Computed values

baddeleyite (zirconium dioxide), As-on-O substitution (As<sub>O</sub>), at the O site with 3 Zr neighbors (average distance 2.09 Å), spin moment 1 μB in the +2 charge state and 0 μB in the +1 charge state | HISS (remark: it has rearranged away from the named sites; one charge is never the lowest (negative U); such barriers missed their lab check, and real ones can be far lower) | classical electron capture barrier at charge +2 from the configuration coordinate diagram: 2.09 eV | Marcus barrier for electron capture in charge state +2: 0.75 eV
monoclinic HfO2 in P21/c, N on O's site next to Ta on Hf's site, on the O site with 3 Hf neighbours at a mean 2.08 Å, net spin 0 μB at charge +2 and 1 μB at charge +1 | DD-r²SCAN (remark: one charge is never the lowest (negative U); a lower electronic state was found; the carrier changes its orbital on the way; one vibration describes it poorly; the host also self-traps holes; such barriers missed their lab check, and real ones can be far lower) | hole capture barrier E<sub>b</sub> (classical, CCD, initial charge state q = +1): 0.21 eV | Marcus barrier height for hole trapping at the defect with charge +1: 0.16 eV
4H-silicon carbide, P-on-Si substitution complexed with antisite C on the Si sublattice (P<sub>Si</sub>–C<sub>Si</sub>), Si_k–Si_k site pair, M(q = 0) = 1 μ_B, M(q = -1) = 0 μ_B | DD-r²SCAN (remark: one charge is never the lowest (negative U); such barriers missed their lab check, and real ones can be far lower) | classical electron capture barrier at charge 0 from the configuration coordinate diagram: 0.04 eV | Marcus barrier for electron capture in charge state 0: 0.05 eV | Marcus barrier height for hole trapping at the defect with charge -1: 1.98 eV
beta-gallium(III) oxide in C2/m, Ga monovacancy complexed with a Zr-on-Ga substitution (V<sub>Ga</sub>–Zr<sub>Ga</sub>), Ga sites with 4 O ligands, mean bond length 1.84 Å, and 4 O ligands, mean bond length 1.84 Å, net spin moment 1 μB when the charge is +1 and 2 μB when it is 0, metastable geometry at charge +1 | HISS (remark: it has rearranged away from the named sites; one charge is never the lowest (negative U); may be a broken-symmetry spin state; the host also self-traps holes; its two charges lie on unlike sites; from an extrapolated curve; such barriers missed their lab check, and real ones can be far lower) | hole capture barrier E<sub>b</sub> (classical, CCD, initial charge state q = 0): 0.06 eV | Marcus barrier height for hole trapping at the defect with charge 0: 0.07 eV